crystal	space group	functional	result
MgWO4	C2/c	r2SCAN	electron effective mass along the b axis 2.2 mₑ; conduction-band effective mass along c 5.7 mₑ; effective mass of electrons normal to the (100) plane 46 mₑ
C15H14BrNO4	P1	r2SCAN+rVV10	electron effective mass at 18° from the b axis 4.2 mₑ; electron m* at 13° relative to [101] 6.3 mₑ; electron m* at 16° relative to [11−1] 12 mₑ
Ti2Sc2O5S2	I4/mmm	r2SCAN	effective mass of conduction electrons within the a–b plane 0.64 mₑ
W2TbLiO8	P2/c	r2SCAN	electron effective mass along the b axis 3.6 mₑ; electron eff. mass (2° off the (100) normal) 4.7 mₑ; me* at 2° from c 12 mₑ